{"formula": "ordered AlSb0.5As0.5", "sg": "P-4m2, no. 115", "case": "substitutional K on the Al site (KAl), chemically ordered alloy, growth conditions giving the lowest formation energy, Δμ(K) = -1.21 eV, Δμ(Al) = -0.43 eV with respect to elemental K and Al", "xc": "r2SCAN+rVV10 with HSE06 band edges", "remark": "not converged with the cell's size; the defect may not keep this charge in a larger cell; not checked against measurements", "formation energy with Fermi level at valence band top (charge +3) [eV]": 4.01}